Calculated properties

[HSE06+D3(BJ)] ordered Hf0.5Ti0.5S1.25Se0.75 (P3m1): calculated largest spacing between adjacent energy levels near the Fermi level = 0.562 eV, calculated energy gap between occupied and unoccupied states = 0.562 eV
[PET-MAD-S 1.6 (machine-learned potential)] Sc3Sb2Te (C2/m), (010) surface, 12.3 Å film: surface energy σ = 1.2 J m-2
[HISS+SOC] HfNiGe2 (P4/nmm), (100) surface, 7.6 Å film: density of states within about 0.2 eV of the Fermi energy = 0.393 states/eV per atom
[HSE06] Rb2Se5 (C2/m): minimum interatomic distance = 2.348 Å
[optB88-vdW] ZrSe2 (C2/m): calculated band gap = 0.0 eV; vs measured: ZrSe2 (P-3m1): band gap = 1.2 eV
[r2SCAN] BiAu5Mg (P4/mmm), neutral Va_Au center (10-fold site), 28-site supercell, all Δμ = 0 relative to the elemental phases: formation enthalpy = 0.7 eV
[r²SCAN+D4+SOC] Zn2SeTe (P3m1), neutral Te-on-Se antisite, 36-atom cell, from the pure elements (remark: doubtful: it includes the strain energy of another functional's geometry): formation enthalpy = 0.4 eV
[PBEsol] Ga2Co4Ca3 (C2/m): net spin moment = 0.4 μ_B/atom
[rVV10] GeS (Amm2), neutral Va_Ge center (4-fold site), periodic cell with 24 atoms: density of states within about 0.4 eV of the Fermi energy = 0.333 states/eV per atom
[HSE06] (110)-oriented AgAuTiMg surface (F-43m), 9.1 Å thick film (remark: doubtful: it includes the strain energy of another functional's geometry): surface energy σ = 1.3 J m-2
[HSE06] ZnAgAu4Mg2 (P4/mmm), neutral Ag_Au center, 32-site supercell, all Δμ = 0 relative to the elemental phases (remark: doubtful: it includes the strain energy of another functional's geometry): formation enthalpy = 0.4 eV
[r²SCAN+SOC] La2Pd2Pb (P4/mbm), Sn substituting for Pb, 1 in 6: density of states within about 0.4 eV of the Fermi energy = 0.556 states/eV per atom
[PBEsol] TlCdSbCl6 (P312), (11-20) surface, 6.8 Å film: calculated lowest direct bandgap = 3.496 eV
[PBEsol] ZrAg2Cs2S3Se (P1), Bi_S center (site 1 of 3), 1-in-12 replacement: total spin moment ms of the cell = 1 Bohr magnetons, largest local magnetic moment (spin contribution) = 0.271 Bohr magnetons
[HSE06] (110)-oriented ZnVHf2 surface (P4/mmm), 6.9 Å thick film (remark: doubtful: the result may owe much to the strain of another method's geometry): work function Φ = 4.3 eV
[HSE06] (0001)-oriented Sn3Pd2 surface (P6_3/mmc), 13.0 Å thick film: calculated band gap = 0.0 eV